Calculations on a Ga atom (bonded to 4 O; 2.06 Å from the defect) at an O vacancy holding one H (charge +1; as H on metal; the missing O was bonded to 2 Ga and 1 Zn; nearest metals Ga at 1.8 Å, Ga at 2.1 Å, Zn at 2.7 Å, In at 3.6 Å and In at 3.9 Å) in InGaZnO4 in a low-density amorphous state at 5.24 g/cm³ with r2SCAN meta-GGA (remark: such values missed their lab check; a learned potential made the glass) yield a ⁷¹Ga QCC (C_Q) of 48.2 MHz and an asymmetry η_Q of the quadrupole coupling tensor of 0.07.